At the GGA-PBEsol level, Ni5Cu [P4/mmm] shows a density of states N(E) averaged over approximately E$_{F}$ ± 0.2 eV of 1.470 states/eV per atom, a spin polarization ratio near the Fermi energy of -74.53 % and a highest spin moment of any atom of 0.682 μ_B.
According to HSEsol, rhombohedral ordered Ga$_{0.8}$Al$_{0.2}$P (11$\bar{2}$0) [R3m] (7.7 Å film) has a computed lowest direct bandgap of 2.301 eV.
According to GGA-PBEsol, orthorhombic BaScAuS$_{3}$ (110) [Cmcm] (7.6 Å film) has an E$_{vac}$ − E$_{VBM}$ of 5.06 eV.
At the r2SCAN meta-GGA level, a Sb-for-Se substitution in cubic ordered Mg$_{0.75}$Cd$_{0.25}$Se [P$\bar{4}$3m] (1 in 16) shows a substitutional energy of 3.39 eV.
According to DFT-LDA, the (110) surface of monoclinic strontium metavanadate (SrV$_{2}$O$_{6}$) [C2/m] (13.4 Å film) has a conduction band minimum below the vacuum level of 4.47 eV.
According to GGA-PBEsol, neutral antisite Hg on the Zn sublattice (site 2 of 3) in rhombohedral CdHg$_{3}$Zn$_{3}$Te$_{7}$ [R3m] (42-atom cell, from the pure elements) (remark: doubtful: it includes the strain energy of another functional's geometry) has an E$_{f}$ of 0.43 eV.
According to optB88-vdW, the (100) surface of MoCo3 [Pmmn] (4.0 Å film) has a vacuum work function of 4.88 eV.
At the HSE06 hybrid DFT level, monoclinic RbGeF$_{2}$Cl (010) [P2$_{1}$/m] (12.0 Å film) shows a surface energy of 0.11 J/m^2.